Calculated properties

Crystal & Symmetry & System & Functional & Remark & ²⁵Mg isotropic hyperfine coupling constant [MHz] & ²⁵Mg axial hyperfine parameter b (A∥ = a + 2b) [MHz] \\
\hline
magnesium oxide & - & complex of a fluorine dopant on an oxygen site and a titanium dopant on a magnesium site (F$_{O}$–Ti$_{Mg}$), charge 0, spin 3/2, about Cs symmetry, nucleus: Mg with 5 O at 2.03 to 2.13 Å, 2.93 Å from the atom with the most spin, mean of 2 alike & DD-PBE0 on HSE06 geometries & the isotropic part lacks core polarization & -7.51 & -0.60 \\
α-alumina & R$\bar{3}$c, no. 167 & complex of a germanium dopant on an aluminum site and a magnesium dopant on an aluminum site (Ge$_{Al}$–Mg$_{Al}$), charge -1, spin 1/2, about C3 symmetry, nucleus: Mg with 6 O at 1.95 to 2.11 Å, part of the defect, 2.72 Å from the atom with the most spin & HSE & this charge is never the stable one; the isotropic part lacks core polarization & 0.39 & -0.11 \\